Simulation summary

| Compound | Symmetry | Case | Theory | Remark | Electron affinity χ [eV] |
|---|---|---|---|---|---|
| MgCd2Se3 | P-3m1, no. 164 | (10-10) facet, film thickness 10.3 Å | HSEsol | - | 4.3 |
| Pb4SnS4Te | R3m, no. 160 | (11-20) facet, film thickness 4.2 Å | DFT (PBEsol) | - | 3.2 |
| ordered InP0.2As0.8 | Imm2, no. 44 | (1 0 0) facet, film thickness 8.6 Å | r2SCAN meta-GGA | - | 4.0 |
| LuO2 | C2/m, no. 12 | (0 1 0) facet, film thickness 7.1 Å | optB88-vdW | - | 2.0 |
| HgZnSSe | R3m, no. 160 | (11-20) facet, film thickness 8.1 Å | DFT-LDA | - | 4.8 |
| wolframite-type NiMoO4 | - | (0 0 1) facet, film thickness 7.3 Å | DFT (PBEsol) | not the ground state | 6.1 |
| SnFBr | P2_1/m, no. 11 | 2D sheet, N = 2 layers | r2SCAN+rVV10 | - | 2.1 |
| RbSnCl3 | P2_1/m, no. 11 | (1 0 0) facet, film thickness 22.0 Å | HSE06 hybrid DFT | - | 2.3 |
| LuBiO2 | R-3m, no. 166 | (11-20) facet, film thickness 5.1 Å | HSE06 hybrid DFT | doubtful | 3.0 |
| SmSeO3Cl | Pnma, no. 62 | (0 1 0) facet, film thickness 7.1 Å | HSE06 hybrid DFT | - | 4.6 |
| Mo2SSeTe2 | - | 2D sheet | DFT-LDA | doubtful | 4.1 |
| LiMnF4 | P2_1/c, no. 14 | (0 1 0) facet, film thickness 7.0 Å | HSE06 hybrid DFT | - | 5.0 |
| PtS2 | R-3m, no. 166 | 2D sheet, N = 3 layers | rev-vdW-DF2 | - | 5.0 |
| PdCuBr6 | C2/m, no. 12 | 2D sheet, 1L | HSE06+D3(BJ) | - | 5.8 |
| HoOH | F-43m | (110) surface, 3.7 Å film | HSE06 hybrid DFT | - | 1.3 |
| tetragonal YNbO4 | - | (1 0 1) facet, film thickness 4.7 Å | DFT (PBEsol) | - | 2.1 |
| HgZn2SSe2 | Cm, no. 8 | (0 1 0) facet, film thickness 6.0 Å | r2SCAN meta-GGA | - | 4.0 |
| GaAl2As2Sb | Imm2 | (010) surface, 18.5 Å film | HSE12s | - | 4.0 |
| BaBiBO4 | C2/m, no. 12 | (1 1 0) facet, film thickness 9.5 Å | r2SCAN+D3(BJ)-ATM | - | 2.6 |
| Fr2Tl3I5 | C2/m, no. 12 | (0 1 0) facet, film thickness 5.1 Å | DFT (PBEsol) | - | 1.9 |
| wurtzite BP | P6_3mc, no. 186 | (10-10) facet, film thickness 11.0 Å | DFT (PBEsol) | - | 4.5 |
| KBaSb | F-43m, no. 216 | (1 1 0) facet, film thickness 14.4 Å | HISS | - | 2.0 |
| Cu2InAlS4 | I-42m | (100) surface, 8.1 Å film | HSE06 hybrid DFT | - | 3.9 |
| Ba2OHI | C2/m, no. 12 | (1 0 0) facet, film thickness 6.1 Å | HISS | - | 1.5 |